Computed values

crystal; space group; case; functional; remark; result
Li2Mg2P3O9N; P213; missing P atom; r2SCAN with HSE06 band edges; -; trap level E_t − E_v (2-/3-) 4.10 eV
AlCrMoO6; P42nm; -; r2SCAN+SOC; -; "magnetocrystalline anisotropy energy per unit volume -0.071 MJ/m³; E_MAE -0.040 meV per magnetic atom"
CaIrSi2; Cmcm; -; r2SCAN meta-GGA; -; "zz component of the Ir electric-field-gradient tensor in its principal axis system 15.2 ×10²¹ V/m²; Ir quadrupolar asymmetry parameter η_Q 0.91"
Rh6Ir2Zn; C2/m; 193Ir Mössbauer effect; r2SCAN meta-GGA; -; "quadrupole splitting (QS) at the Ir site -0.83 mm/s; zz component of the Ir electric-field-gradient tensor in its principal axis system -5.21 ×10²¹ V/m²; Ir quadrupolar asymmetry parameter η_Q 0.42"
film of Ca(110) (Fm-3m) on Bi2SiO5(110) (Cmc21); -; -; r2SCAN+rVV10 with HSE06 band edges; this method failed a lab check: a barrier's change between two metals on one substrate; n-type barrier height 0.19 eV
BaZnSbF; P4/nmm; -; GW (G0W0 from HSE06); -; theoretical smallest direct gap 0.53 eV
a-Sc0.7Si0.3O1.65–Ge interface; -; -; r2SCAN meta-GGA; "a learned potential made the glass; this method failed its lab check"; "density of the dielectric 3.206 g/cm^3; electronic dielectric constant of the gate insulator 3.405"
alpha-quartz silica; -; substitutional Al impurity at the Si site adjacent to a substitutional Al impurity at the Si site; r2SCAN meta-GGA; -; pairing energy (energy released on pairing) for Al_Si× + Al_Si× -> (Al_Si-Al_Si)× 0.10 eV
Na2Ag3OsO6; C2/m; -; r2SCAN meta-GGA; -; "zz component of the Os electric-field-gradient tensor in its principal axis system -28.9 ×10²¹ V/m²; Os quadrupolar asymmetry parameter η_Q 0.17"
CsIrP; P4/nmm; 193Ir Mössbauer spectrum; r2SCAN+rVV10; -; "Ir Mössbauer shift δ (w.r.t. Ir metal) -0.40 mm/s; quadrupole splitting (QS) at the Ir site 1.01 mm/s; zz component of the Ir electric-field-gradient tensor in its principal axis system 6.56 ×10²¹ V/m²; Ir quadrupolar asymmetry parameter η_Q 0.00"
Mg2GaSbN4; Pmn21; substitutional Fe impurity at the Mg site; r2SCAN with HSE06 band edges; -; trap depth E_c − E_t (+/0) 0.35 eV
BaV2O6·H2O; P212121; on the r2SCAN structure; G0W0 and the Bethe-Salpeter equation, for the lowest exciton, which may be dark or indirect; -; theoretical optical gap 3.45 eV
GeO2(10-11) (P3121)/ZrGeO4(001) (I41/a) stack; -; -; r2SCAN+rVV10; -; "work of separation W_sep 1.31 J/m2; interface dipole potential 0.78 eV"
AgBiO2; P21/m; -; GW (G0W0 from r2SCAN); -; theoretical band gap 2.41 eV
Cs6AuCl5; C2/m; -; r2SCAN+rVV10; -; "zz component of the Au electric-field-gradient tensor in its principal axis system -0.193 ×10²¹ V/m²; Au quadrupolar asymmetry parameter η_Q 0.10; Au quadrupolar coupling magnitude 2.56 MHz; highest nuclear quadrupole resonance frequency of gold 1.28 MHz"
Ba8RhCuAu2; P2/m; 197Au Mössbauer effect; r2SCAN meta-GGA; -; "quadrupole splitting (QS) at the Au site 0.74 mm/s; zz component of the Au electric-field-gradient tensor in its principal axis system 6.78 ×10²¹ V/m²; Au quadrupolar asymmetry parameter η_Q 0.40"
V2AuN; R-3m; -; r2SCAN meta-GGA; -; "Au quadrupolar coupling magnitude 239 MHz; highest nuclear quadrupole resonance frequency of gold 120 MHz"
Ti5CrMn4; P4/mmm; -; r2SCAN meta-GGA; -; enthalpy of formation -0.09 eV/atom
Ba2SrO3; Immm; substitutional K impurity at the Ba site, in the growth that favours it most; r2SCAN with HSE06 band edges; -; ΔE_f(q = 0) with the Fermi energy at the VBM 0.71 eV
Bi3O2S3; I4/mmm; hole transport; HSE06+SOC; -; "peak τ-scaled power factor σS²/τ at room temperature 22 ×10¹⁰ W/(m K² s); peak τ-scaled power factor σS²/τ at 600 K 39 ×10¹⁰ W/(m K² s); peak τ-scaled power factor σS²/τ at 900 K 52 ×10¹⁰ W/(m K² s)"
BaMg4Au4; P42/nmc; 197Au Mössbauer effect; r2SCAN meta-GGA; -; "quadrupole splitting (QS) at the Au site -2.09 mm/s; zz component of the Au electric-field-gradient tensor in its principal axis system -18.4 ×10²¹ V/m²; Au quadrupolar asymmetry parameter η_Q 0.67"
Ba7Ir(BO3)6; R-3; -; r2SCAN meta-GGA; -; "zz component of the Ir electric-field-gradient tensor in its principal axis system -32.6 ×10²¹ V/m²; Ir quadrupolar asymmetry parameter η_Q 0.59; Ir quadrupolar coupling magnitude 644 MHz; highest nuclear quadrupole resonance frequency of iridium 340 MHz; zz component of the B electric-field-gradient tensor in its principal axis system 2.63 ×10²¹ V/m²; B quadrupolar asymmetry parameter η_Q 0.30"
TbErAg2Se4; Cmm2; substitutional Mn impurity at the Er site, in the growth that favours it most; r2SCAN with HSE06 band edges; further charges may be stable; defect formation enthalpy with the Fermi energy at midgap -0.01 eV
SrIrAs2; R-3m; 193Ir Mössbauer effect; r2SCAN meta-GGA; -; "quadrupole splitting (QS) at the Ir site 1.50 mm/s; zz component of the Ir electric-field-gradient tensor in its principal axis system 9.71 ×10²¹ V/m²; Ir quadrupolar asymmetry parameter η_Q 0.00"
BaPt(PO4)2; C2/m; -; r2SCAN meta-GGA; -; "P a-axis RMS displacement at 298 K 0.069 Å; √⟨u_b²⟩ of P at 298 K 0.064 Å; rms vibrational amplitude of phosphorus in the c direction at 298 K 0.070 Å; O a-axis RMS displacement at 298 K 0.100 Å; √⟨u_b²⟩ of O at 298 K 0.101 Å; rms vibrational amplitude of oxygen in the c direction at 298 K 0.091 Å"
BaTaF7; Pa-3; substitutional Ti impurity at the Ta site; DD-RSH-CAM; -; trap depth E_c − E_t (-/2-) 2.67 eV
amorphous Si9Sb12Se79 (at.%); -; -; a learned potential; the network and its density may be an artifact of the potential; average coordination number 2.313
C11H9BrO4; P21; -; r2SCAN+rVV10 shifted to the HSE06 gap; -; Abbe number V_d 5.8
Cu2IrO5; C2/c; -; r2SCAN meta-GGA; -; "Ir quadrupolar coupling magnitude 331 MHz; highest nuclear quadrupole resonance frequency of iridium 171 MHz"
SrVF4; C2/c; -; r2SCAN+SOC; -; "magnetocrystalline anisotropy energy per unit volume 0.0053 MJ/m³; E_MAE 0.0029 meV per magnetic atom"
HgHfGeO5; C2/c; -; r2SCAN meta-GGA; -; "zz component of the Hg electric-field-gradient tensor in its principal axis system -38.9 ×10²¹ V/m²; Hg quadrupolar asymmetry parameter η_Q 0.71; Hg quadrupolar coupling magnitude 364 MHz; highest nuclear quadrupole resonance frequency of mercury 197 MHz; zz component of the Hf electric-field-gradient tensor in its principal axis system 5.43 ×10²¹ V/m²; Hf quadrupolar asymmetry parameter η_Q 0.86"
RhIrCu; P4/nmm; -; r2SCAN meta-GGA; -; "zz component of the Ir electric-field-gradient tensor in its principal axis system -1.11 ×10²¹ V/m²; Ir quadrupolar asymmetry parameter η_Q 0.00; Ir quadrupolar coupling magnitude 21.9 MHz; highest nuclear quadrupole resonance frequency of iridium 11.0 MHz"